Simulation summary

| Crystal | Case | Theory | Remark | Result |
|---|---|---|---|---|
| M-phase (P21/c) Hf₀.₅Zr₀.₅O₂ (111) film with 5 layers of metal ions and vacuum on both sides | Hf and Zr in alternate planes, with 4 H2O taken up on each face per 49 Å² cell | r²SCAN+rVV10 | not checked against measurements; sensitive to the arrangement of H | average bond length in cation layer 1 from the surface with the higher vacuum level 2.136 Å; average bond length in cation layer 2 from the surface with the higher vacuum level 2.131 Å; average bond length in cation layer 3 from the surface with the higher vacuum level 2.133 Å; average bond length in cation layer 4 from the surface with the higher vacuum level 2.131 Å; average bond length in cation layer 5 from the surface with the higher vacuum level 2.137 Å |
| M-phase (P21/c) ZrO₂ (1̄11) film with 2 layers of metal ions and vacuum on both sides | bare | r²SCAN+rVV10 | not checked against measurements | mean cation–anion bond length in cation layer 1 (numbered from the surface, average of the two faces) 2.123 Å |